Simulation summary

Calculations on NaSr3Mg8 intermetallic in R3m, no. 160 with r2SCAN yield a unscreened plasma energy of free electrons of 3.97 eV, a lowest plasmon of 9.41 eV, a plasmonic quality −ε1/ε2 at 633 nm of 1.9, a sunlight absorbed by an opaque piece of 22 %, a daylight through a 10 nm film of 45 % and a width of hyperbolic range of 0.00 eV.

Calculations on Ti5Zn4Ga intermetallic in P4/mmm, no. 123 with r2SCAN yield a unscreened plasma energy of free electrons of 4.30 eV, a least unscreened plasma energy over polarisations of 2.95 eV, a lowest plasmon of 15.12 eV, a sunlight absorbed by an opaque piece of 44 %, a daylight through a 10 nm film of 27 % and a width of hyperbolic range of 0.00 eV.

With r2SCAN, we obtain for Mg2Ag5 in C2/c a unscreened plasma energy of free electrons of 7.26 eV, a least unscreened plasma energy over polarisations of 6.26 eV, a lowest plasmon of 7.59 eV, a plasmonic quality −ε1/ε2 at 633 nm of 4.3, a sunlight absorbed by an opaque piece of 13 % and a daylight through a 10 nm film of 42 %.

With r2SCAN, we obtain for MgPd intermetallic in P4/mmm, no. 123 a unscreened plasma energy of free electrons of 7.56 eV, a least unscreened plasma energy over polarisations of 6.19 eV, a lowest plasmon of 12.29 eV, a plasmonic quality −ε1/ε2 at 633 nm of 1.1, a sunlight absorbed by an opaque piece of 25 % and a daylight through a 10 nm film of 42 %.

Calculations on titanium niobium carbide (TiNb2C3) in C2/m, no. 12 with r2SCAN yield a unscreened plasma energy of free electrons of 5.80 eV, a least unscreened plasma energy over polarisations of 5.45 eV, a lowest plasmon of 23.41 eV, a sunlight absorbed by an opaque piece of 45 %, a daylight through a 10 nm film of 43 % and a width of hyperbolic range of 0.00 eV.

With r2SCAN, we obtain for Ni3Ga2Al intermetallic in P-3m1, no. 164 a unscreened plasma energy of free electrons of 7.20 eV, a least unscreened plasma energy over polarisations of 7.14 eV, a lowest plasmon of 18.01 eV, a sunlight absorbed by an opaque piece of 38 %, a daylight through a 10 nm film of 39 % and a width of hyperbolic range of 0.00 eV.

With r2SCAN, we obtain for niobium cobalt boride (Nb2CoB2) in P4/mbm, no. 127 a unscreened plasma energy of free electrons of 3.73 eV, a least unscreened plasma energy over polarisations of 3.36 eV, a lowest plasmon of 21.50 eV, a sunlight absorbed by an opaque piece of 45 %, a daylight through a 10 nm film of 19 % and a width of hyperbolic range of 0.00 eV.

With r2SCAN, we obtain for La2Au4Zn3Ga intermetallic in P-4m2, no. 115 a unscreened plasma energy of free electrons of 4.18 eV, a least unscreened plasma energy over polarisations of 3.23 eV, a lowest plasmon of 11.54 eV, a plasmonic quality −ε1/ε2 at 633 nm of 0.70, a sunlight absorbed by an opaque piece of 32 % and a daylight through a 10 nm film of 29 %.

Calculations on La3In2Ga4 intermetallic in C2/m, no. 12 with r2SCAN yield a unscreened plasma energy of free electrons of 3.16 eV, a least unscreened plasma energy over polarisations of 2.67 eV, a lowest plasmon of 12.45 eV, a sunlight absorbed by an opaque piece of 50 %, a daylight through a 10 nm film of 28 % and a width of hyperbolic range of 0.00 eV.

With r2SCAN, we obtain for Pd5PtIn2 intermetallic in Pbam, no. 55 a unscreened plasma energy of free electrons of 4.61 eV, a least unscreened plasma energy over polarisations of 4.52 eV, a plasmonic quality −ε1/ε2 at 633 nm of 0.37, a sunlight absorbed by an opaque piece of 36 %, a daylight through a 10 nm film of 19 % and a width of hyperbolic range of 0.00 eV.

Calculations on LaPd6Ga4 in P-6m2 with r2SCAN yield a unscreened plasma energy of free electrons of 3.89 eV, a least unscreened plasma energy over polarisations of 3.54 eV, a lowest plasmon of 11.96 eV, a plasmonic quality −ε1/ε2 at 633 nm of 0.13, a sunlight absorbed by an opaque piece of 40 % and a daylight through a 10 nm film of 26 %.

Calculations on barium strontium gallium germanide (BaSrGa2Ge2) in P6_3/mmc, no. 194 with r2SCAN yield a unscreened plasma energy of free electrons of 3.17 eV, a least unscreened plasma energy over polarisations of 3.08 eV, a lowest plasmon of 11.70 eV, a sunlight absorbed by an opaque piece of 57 %, a daylight through a 10 nm film of 27 % and a width of hyperbolic range of 0.00 eV.